Calculated properties

Al2Co3Ti (space group P4/mmm, No. 123) / PBEsol+SOC / net spin moment 0.12 μ_B/atom